Calculated properties

DFT (PBEsol) predicts that vanadium incorporated on the Sn sublattice (site 1 of 3) in ordered Sn₁.₅GeSi₀.₅N₄ (No. 6) (11.1% V) (remark: doubtful: the moment doesn't fit the electron count, so bands are partly filled on this k-mesh) has a total magnetization of the cell of 0.888 μ_B and a maximum atom-resolved spin moment of 0.746 μ_B.